Simulation summary

rutile GeO2 (P42/mnm), Ga on Ge's site next to Si on Ge's site, charge 0, spin 1/2, about Cs symmetry, nucleus: Ge with 6 O at 1.87 to 1.92 Å, 4.27 Å from the atom with the most spin, mean of 2 alike by r2SCAN on HSE06 geometries -> ⁷³Ge quadrupolar coupling constant 16.2 MHz, Voronoi spin population of the atom -0.001 electrons